C4H5BrN2O (P-1, triclinic), under 2 GPa pressure
functional: rVV10
remark: without LO-TO splitting
ω_max(Γ): 3498 cm⁻¹

IBrCl2 (P-1, triclinic)
functional: vdW-DF-C09
remark: without LO-TO splitting
ω_max(Γ): 289 cm⁻¹

S2As2O9 (P21/c, monoclinic)
functional: rVV10
remark: without LO-TO splitting
ω_max(Γ): 1207 cm⁻¹

KSnBi (P63mc)
functional: PET-MAD-S 1.6 (machine-learned potential)
remark: without LO-TO splitting
ω_max(Γ): 142 cm⁻¹